DFT results

Rh2CuAl (P4/mmm), neutral Al on the Rh site (Al_Rh), 32-atom host supercell by BEEF-vdW -> N(E) within ~0.4 eV of EF 0.692 states/eV per atom
HfN (P63/mmc), (10-10) facet, 13.5 Å thick by MS-B86bl -> N(E) within ~0.2 eV of EF 0.329 states/eV per atom
ZrO2 (P42/nmc), Sn substituting for Zr, 1 in 16 by optB86b-vdW (remark: doubtful: it includes the strain energy of another functional's geometry) -> substitution energy 5.88 eV
trirutile MgBi2O6, Re incorporated on the Bi sublattice (Re_Bi), 1 out of 8 by HSE06 hybrid DFT -> calculated ε(lowest unoccupied) − ε(highest occupied) 0.000 eV
V6CoPd (Pm-3), neutral Pd vacancy (Vac_Pd), 32-atom cell, chemical potentials of the pure elements by BLYP (remark: doubtful: it includes the strain energy of another functional's geometry) -> ΔEf 2.42 eV
KNaMg2Bi2 (P4mm), Ge substituting for Bi (site 1 of 2), 1 in 8 by DSH -> calculated ε(lowest unoccupied) − ε(highest occupied) 0.000 eV, max. atomic spin moment ms 0.184 μB
Sb2SnTe3Se2 (P1) by HSE06+D3 -> calculated E_gap 1.65 eV
CaY3Pt8 (P3m1), Ni incorporated on the Pt sublattice (Ni_Pt) (site 2 of 4), 1 out of 24 by HSE06 hybrid DFT -> substitution energy 0.94 eV
CsTiSeS2 (P-1), (1 0 0) facet, 5.4 Å thick by DFT (PBEsol) -> calculated E_gap 1.13 eV
ordered Sn0.4Ge0.6Se0.4Te0.6 (R3m), (11-20) facet, 6.3 Å thick by HSE06 hybrid DFT -> calculated E_gap 1.00 eV
In2Al3As4Bi (I-4m2) by DFT (PBEsol) -> average volume per atom 26.5 A^3/atom
ZrInAl2 (I-4m2), (1 0 0) facet, 4.0 Å thick by HSE06 hybrid DFT (remark: doubtful) -> N(E) within ~0.2 eV of EF 0.434 states/eV per atom
La2Ni3PtSi3Ge (P-4m2) by DFT (PBEsol) -> N(E) within ~0.4 eV of EF 0.578 states/eV per atom, alloy formation enthalpy from the P-4m2 parent compounds La2Ni3PtGe4 and La2Ni3PtSi4 2.257 meV atom⁻¹
TaRu3Ge2 (P4/mmm), (1 0 1) facet, 11.4 Å thick by HSE12 (remark: doubtful: it includes the strain energy of another functional's geometry) -> surface energy γ 1.96 J m-2
MgPtAgGa (F-43m) by r2SCAN+SOC -> calculated E_gap 0.00 eV
CaAu2Al (Pnma), In incorporated on the Al sublattice (In_Al), 1 out of 8 by DFT (PBEsol) -> substitution energy 0.52 eV
Pt4AuCu (P4/mmm), (1 1 0) facet, 7.8 Å thick by r2SCAN+SOC -> N(E) within ~0.2 eV of EF 0.999 states/eV per atom
ZrNi8Zn3 (P3m1), neutral Zr on the Ni site (Zr_Ni) (site 2 of 4), 36-atom cell, chemical potentials of the pure elements by r2SCAN+rVV10 -> ΔEf -0.58 eV
Hf3S2Se3Te (Cm) by r2SCAN+D3(BJ) -> lattice parameter along the a axis 14.09 Å, b-axis lattice constant 3.749 Å, c-axis length 9.141 Å
Ca2RhAl (R3m) by DFT (PBEsol) -> average volume per atom 27.9 A^3/atom
BaMgAu (P-6m2), K incorporated on the Ba sublattice (K_Ba), 1 out of 8 by r2SCAN meta-GGA -> substitution energy 0.78 eV
Ag3Zn4Al2 (C2/m), neutral Zn vacancy (V_Zn) (next to 6 Ag, 2 Al and 4 Zn), 36-atom cell, chemical potentials of the pure elements by PET-OMat-S (machine-learned potential) -> ΔEf 0.29 eV
Zr4FeCu3 (P4/mmm), neutral Cu vacancy (V_Cu) (site 1 of 2), 32-atom host supercell by DFT (PBEsol) -> N(E) within ~0.4 eV of EF 1.033 states/eV per atom, spin polarisation of the electronic states near the Fermi level 5.20 %, max. atomic spin moment ms 0.764 μB
K3Cu2F7 (I4/mmm) by r2SCAN+rVV10 -> N(E) within ~0.4 eV of EF 0.179 states/eV per atom, spin polarisation of the electronic states near the Fermi level -99.05 %, max. atomic spin moment ms 0.775 μB
HfPtNiZn (I-4m2), neutral Hf on the Pt site (Hf_Pt), 32-atom host supercell by r2SCAN meta-GGA -> N(E) within ~0.4 eV of EF 0.510 states/eV per atom
Li2BaGeO4 (I-42m), (1 0 0) facet, 8.1 Å thick by r2SCAN+D3(BJ)-ATM -> electron affinity (EA) 2.68 eV
La2Rh2Au (P4/mbm), (1 0 0) facet, 7.4 Å thick by SevenNet-l3i5 (machine-learned potential) -> surface energy γ 0.80 J m-2
chalcopyrite CuBSe2, (1 1 0) facet, 7.4 Å thick by r2SCAN+D3(BJ)-ATM -> ionization potential (IP) 5.24 eV
Cr3Si-type Nb3Rh, W incorporated on the Nb sublattice (W_Nb), 4.17% W doping by optB88-vdW -> N(E) within ~0.4 eV of EF 0.965 states/eV per atom
Sr3Al11 (C2/m), Ga incorporated on the Al sublattice (Ga_Al) (12-fold site), 1 out of 22 by r2SCAN meta-GGA -> N(E) within ~0.4 eV of EF 0.356 states/eV per atom
triclinic La2W2O9, Se incorporated on the W sublattice (Se_W) (5-fold site), 1 out of 4 by r2SCAN+rVV10 (remark: doubtful: it includes the strain energy of another functional's geometry) -> substitution energy 6.61 eV
K2NaZnF6 (I4/m), Cd substituting for Zn, 1 in 4 by DFT-LDA -> N(E) within ~0.4 eV of EF 0.606 states/eV per atom